We ran transition-state theory on optB88-vdW//r2SCAN+rVV10 on the reaction Ru(C6H6)(chd) → C12H13Ru* + H* (by C-H scission; Ru(C6H6)(chd) = (benzene)(1,3-cyclohexadiene)ruthenium) at a full inhibitor layer of bis(dimethylamino)dimethylsilane (bound by SiMe2(NMe2)2 → SiC6H17N2* + ½ H2; 1.9 per nm²), less one molecule per cell, on pristine Ru(0001) (1.57 nm² cell, gas at 10 Pa) (remark: not checked against measurements; a higher saddle may lie on the way; assumes that the H is carried off; with estimated vibrations) and found that its log10 of the site-normalized net reaction rate in s⁻¹ at 150 °C, with competing channels neglected is 4.2, its log10 of the site-normalized net reaction rate in s⁻¹ at 250 °C, with competing channels neglected is 4.2 and its log10 of the site-normalized net reaction rate in s⁻¹ at 350 °C, with competing channels neglected is 4.1. We ran transition-state theory on rev-vdW-DF2//r2SCAN+rVV10 on the reaction RuO4 → RuO3* + O* at a full inhibitor layer of 3-hexyne (bound by hexyne → C6H9* + ½ H2; 2.7 per nm²) on bare Cu(111) (1.48 nm² cell, gas at 10 Pa) (remark: not checked against measurements; the inhibitors move aside, over an unknown barrier; the product can fall back, so it assumes a further step that takes 1 s; with estimated vibrations) and found that its log10 of the site-normalized net reaction rate in s⁻¹ at 150 °C, with competing channels neglected is -3.9, its log10 of the site-normalized net reaction rate in s⁻¹ at 250 °C, with competing channels neglected is -3.0 and its log10 of the site-normalized net reaction rate in s⁻¹ at 350 °C, with competing channels neglected is -2.4. When the reaction Hf(NMe2)4 → Hf(NMe2)3* + NMe2* (Hf(NMe2)4 = tetrakis(dimethylamido)hafnium) at a full inhibitor layer of 1,3-dimethylimidazol-2-ylidene (bound by IMe → C5H7N2* + ½ H2; 3.4 per nm²) on pristine W(110) (1.48 nm² cell, gas at 10 Pa) is calculated with transition-state theory on r2SCAN+rVV10 (remark: not checked against measurements; the product can fall back, so it assumes a further step that takes 1 s; with estimated vibrations), the log10 of the site-normalized net reaction rate in s⁻¹ at 150 °C, with competing channels neglected is -38.3, the log10 of the site-normalized net reaction rate in s⁻¹ at 250 °C, with competing channels neglected is -34.8 and the log10 of the site-normalized net reaction rate in s⁻¹ at 350 °C, with competing channels neglected is -32.3. When the reaction OH* + APTES → C9H22NO3Si* + H2O (APTES = (3-aminopropyl)triethoxysilane) on a-SiO2 with a surface OH coverage of 4.1 per nm² (1.45 nm² cell, gas at 10 Pa) is calculated with transition-state theory on rev-vdW-DF2//r2SCAN+rVV10 (remark: this method missed its lab check on sticking probabilities; a lower path may exist; one patch of a glass that a learned potential made; the slab has a lower form; with estimated vibrations), the log10 of the site-normalized net reaction rate in s⁻¹ at 150 °C, with competing channels neglected is -6.7, the log10 of the site-normalized net reaction rate in s⁻¹ at 250 °C, with competing channels neglected is -5.2, the log10 of the site-normalized net reaction rate in s⁻¹ at 350 °C, with competing channels neglected is -5.2 and the log10 of the site-normalized net reaction rate in s⁻¹ at 450 °C, with competing channels neglected is -5.1. When the reaction [C4H7O]* + HfCl4 → Cl* + [C4H7O]HfCl3* at a full inhibitor layer of butanal (bound by butanal → C4H7O* + ½ H2; 5.9 per nm²) on bare Mo(110) (1.54 nm² cell, gas at 10 Pa) is calculated with transition-state theory on optB88-vdW//r2SCAN+rVV10 (remark: not checked against measurements; a higher saddle may lie on the way; an unconfirmed saddle; the product can fall back, so it assumes a further step that takes 1 s; with estimated vibrations), the log10 of the site-normalized net reaction rate in s⁻¹ at 150 °C, with competing channels neglected is -15.2, the log10 of the site-normalized net reaction rate in s⁻¹ at 250 °C, with competing channels neglected is -14.8 and the log10 of the site-normalized net reaction rate in s⁻¹ at 350 °C, with competing channels neglected is -14.5. We ran transition-state theory on HSE06-D3(BJ)//r2SCAN+rVV10 on the reaction N-H* + MoCl5 → N-MoCl4* + HCl at a full inhibitor layer of butylamine (bound by BuNH2 → C4H11N*; 1.7 per nm²), less one molecule per cell, on amorphous Si3N4, surface groups: 4.3 NH2/nm² + 4.3 NH/nm² (1.16 nm² cell, gas at 10 Pa) (remark: not checked against measurements; an unconfirmed saddle; its edge-sharing tetrahedra may be unusually reactive; its electronic state is in doubt; one patch of a glass that a learned potential made; the separated products may be too high; the slab has a lower form; with estimated vibrations) and found that its log10 of the site-normalized net reaction rate in s⁻¹ at 250 °C, with competing channels neglected is 4.1, its log10 of the site-normalized net reaction rate in s⁻¹ at 400 °C, with competing channels neglected is 4.1 and its log10 of the site-normalized net reaction rate in s⁻¹ at 550 °C, with competing channels neglected is 4.0. When the reaction O-H* + MoO2Cl2 → O-MoO2Cl* + HCl at a full inhibitor layer of ethanol (bound by EtOH + OH* → C2H5O* + H2O; 3.4 per nm²), less one molecule per cell, on W native oxide, modeled as a-WO3 with 4.1 OH/nm² (1.46 nm² cell, gas at 10 Pa) is calculated with transition-state theory on r2SCAN+rVV10 (remark: not checked against measurements; from a constrained structure, not a true saddle; one patch of a glass that a learned potential made; with estimated vibrations), the log10 of the site-normalized net reaction rate in s⁻¹ at 250 °C, with competing channels neglected is 0.6, the log10 of the site-normalized net reaction rate in s⁻¹ at 400 °C, with competing channels neglected is 0.3 and the log10 of the site-normalized net reaction rate in s⁻¹ at 550 °C, with competing channels neglected is 0.1. We ran transition-state theory on rev-vdW-DF2//r2SCAN+rVV10 on the reaction Ru(acac)2(CO)2 → Ru(acac)(CO)2* + acac* (Ru(acac)2(CO)2 = bis(acetylacetonato)dicarbonylruthenium) on Cu2O(100) with 5.6 bridging OH per nm² (a model of copper's native oxide) (1.43 nm² cell, gas at 10 Pa) (remark: this method missed its lab check on sticking probabilities; a lower path may exist; the product can fall back, so it assumes a further step that takes 1 s; with estimated vibrations) and found that its log10 of the site-normalized net reaction rate in s⁻¹ at 150 °C, with competing channels neglected is -18.1, its log10 of the site-normalized net reaction rate in s⁻¹ at 250 °C, with competing channels neglected is -17.8, its log10 of the site-normalized net reaction rate in s⁻¹ at 350 °C, with competing channels neglected is -17.6 and its log10 of the site-normalized net reaction rate in s⁻¹ at 450 °C, with competing channels neglected is -17.5. When the reaction O-H* + MoCl5 → O-MoCl4* + HCl at a full inhibitor layer of benzenethiol (bound by PhSH + OH* → C6H5S* + H2O; 2.7 per nm²), less one molecule per cell, on a-Al2O3 with a surface OH coverage of 7.2 per nm² (1.11 nm² cell, gas at 10 Pa) is calculated with transition-state theory on optB88-vdW//r2SCAN+rVV10 (remark: not checked against measurements; one patch of a glass that a learned potential made; the slab has a lower form; with estimated vibrations), the log10 of the site-normalized net reaction rate in s⁻¹ at 250 °C, with competing channels neglected is -1.0, the log10 of the site-normalized net reaction rate in s⁻¹ at 400 °C, with competing channels neglected is -0.2 and the log10 of the site-normalized net reaction rate in s⁻¹ at 550 °C, with competing channels neglected is -0.6. We ran transition-state theory on r2SCAN+rVV10 on the reaction O-H* + Ru(tmm)(CO)3 → O-Ru(CO)3(tmm·H)* (Ru(tmm)(CO)3 = tricarbonyl(trimethylenemethane)ruthenium) at a full inhibitor layer of acetylacetone (enol) (bound by Hacac + OH* → C5H7O2* + H2O; 3.3 per nm²), less one molecule per cell, on a-HfO2 with a surface OH coverage of 6.7 per nm² (1.19 nm² cell, gas at 10 Pa) (remark: not checked against measurements; a higher saddle may lie on the way; an unconfirmed saddle; one patch of a glass that a learned potential made; the product can fall back, so it assumes a further step that takes 1 s; with estimated vibrations) and found that its log10 of the site-normalized net reaction rate in s⁻¹ at 150 °C, with competing channels neglected is -24.0, its log10 of the site-normalized net reaction rate in s⁻¹ at 250 °C, with competing channels neglected is -22.2 and its log10 of the site-normalized net reaction rate in s⁻¹ at 350 °C, with competing channels neglected is -21.0. We ran transition-state theory on ωB97M-V//r2SCAN+rVV10 on the reaction O-H* + Ru(tmm)(CO)3 → O-Ru(CO)3(tmm·H)* (Ru(tmm)(CO)3 = tricarbonyl(trimethylenemethane)ruthenium) at a full inhibitor layer of (dimethylamino)trimethylsilane (bound by SiMe3(NMe2) + H* → SiC3H9* + C2H7N; 3.0 per nm²), less one molecule per cell, on hydroxylated m-ZrO2(-111) slab carrying 4.5 bridging OH per nm² (1.33 nm² cell, gas at 10 Pa) (remark: not checked against measurements; the product can fall back, so it assumes a further step that takes 1 s; with estimated vibrations) and found that its log10 of the site-normalized net reaction rate in s⁻¹ at 150 °C, with competing channels neglected is -12.9, its log10 of the site-normalized net reaction rate in s⁻¹ at 250 °C, with competing channels neglected is -13.0 and its log10 of the site-normalized net reaction rate in s⁻¹ at 350 °C, with competing channels neglected is -13.1. We ran transition-state theory on r2SCAN+rVV10 on the reaction Si(nPr)(OMe)3 → Si(nPr)(OMe)2* + OMe* (opening one of the surface's Si-Si bonds; Si(nPr)(OMe)3 = trimethoxy(propyl)silane) on Si(100)-(2×1) with two H per dimer, one on each dimer atom (1.18 nm² cell, gas at 10 Pa) (remark: this method missed its lab check on sticking probabilities; the product can fall back, so it assumes a further step that takes 1 s; with estimated vibrations) and found that its log10 of the site-normalized net reaction rate in s⁻¹ at 150 °C, with competing channels neglected is -20.0, its log10 of the site-normalized net reaction rate in s⁻¹ at 250 °C, with competing channels neglected is -18.8, its log10 of the site-normalized net reaction rate in s⁻¹ at 350 °C, with competing channels neglected is -18.6 and its log10 of the site-normalized net reaction rate in s⁻¹ at 450 °C, with competing channels neglected is -18.4. We ran transition-state theory on optB88-vdW//r2SCAN+rVV10 on the reaction RuCp2 → C10H9Ru* + H* (by C-H scission, with the H going to the surface's N; RuCp2 = bis(cyclopentadienyl)ruthenium) at a full inhibitor layer of pyridine (bound by pyridine → C5H4N* + ½ H2; 4.5 per nm²) on clean TiN (100) facet (1.78 nm² cell, gas at 10 Pa) (remark: not checked against measurements; from a constrained structure, not a true saddle; the final products' energy is unknown; with estimated vibrations) and found that its log10 of the site-normalized net reaction rate in s⁻¹ at 150 °C, with competing channels neglected is -39.9, its log10 of the site-normalized net reaction rate in s⁻¹ at 250 °C, with competing channels neglected is -32.2 and its log10 of the site-normalized net reaction rate in s⁻¹ at 350 °C, with competing channels neglected is -27.0. We ran transition-state theory on optB88-vdW//r2SCAN+rVV10 on the reaction O-H* + Hf(NMe2)4 → O-Hf(NMe2)3* + HNMe2 (Hf(NMe2)4 = tetrakis(dimethylamido)hafnium) at a full inhibitor layer of bis(dimethylamino)dimethylsilane (bound by SiMe2(NMe2)2 + H* → SiC4H12N* + C2H7N; 3.1 per nm²), less one molecule per cell, on a-Ta2O5 with a surface OH coverage of 4.7 per nm² (1.27 nm² cell, gas at 10 Pa) (remark: not checked against measurements; from a constrained structure, not a true saddle; one patch of a glass that a learned potential made; the slab has a lower form; with estimated vibrations) and found that its log10 of the site-normalized net reaction rate in s⁻¹ at 150 °C, with competing channels neglected is 0.9, its log10 of the site-normalized net reaction rate in s⁻¹ at 250 °C, with competing channels neglected is -0.5 and its log10 of the site-normalized net reaction rate in s⁻¹ at 350 °C, with competing channels neglected is -1.5. We ran transition-state theory on r2SCAN+rVV10 on the reaction N-H* + HfCp(NMe2)3 → N-Hf(C5H5)(NMe2)2* + HNMe2 (HfCp(NMe2)3 = (cyclopentadienyl)tris(dimethylamido)hafnium) on amorphous Si2N2O with 1.7 NH2, 3.4 OH and 3.4 NH per nm² (1.18 nm² cell, gas at 10 Pa) (remark: this method missed its lab check on sticking probabilities; a lower path may exist; its edge-sharing tetrahedra may be unusually reactive; one patch of a glass that a learned potential made; the slab has a lower form; with estimated vibrations) and found that its log10 of the site-normalized net reaction rate in s⁻¹ at 150 °C, with competing channels neglected is 1.4, its log10 of the site-normalized net reaction rate in s⁻¹ at 250 °C, with competing channels neglected is 0.5, its log10 of the site-normalized net reaction rate in s⁻¹ at 350 °C, with competing channels neglected is -0.1 and its log10 of the site-normalized net reaction rate in s⁻¹ at 450 °C, with competing channels neglected is -0.4.